r2SCAN on HSE06 geometries predicts that the point defect Pt_Zn in wurtzite ZnO (charge +2, spin 1, about C3v symmetry, nucleus: Pt with 5 O at 2.00 to 2.03 Å, part of the defect and with the most spin) (remark: transition-metal guests' couplings missed their lab check; the ground state is unsure; much of the isotropic part may be the PAW potential's error; the orbital term is left out, and may be large; in a test radical the isotropic part was over 25% off the all-electron value) has an isotropic ¹⁹⁵Pt hyperfine coupling a of -833 MHz. RPBE//r2SCAN+rVV10 gives the reaction Cl* + H* → HCl(g) (recombinative desorption) at neighbouring atoms of two dimers in one row (Si-Cl and Si-H) on otherwise clean (2×1)-Si(001) with a lone P atom right below the active site (2.36 nm² surface cell) (remark: r2SCAN+rVV10 missed its lab check on barriers; no saddle was found) an activation barrier of 2.28 eV.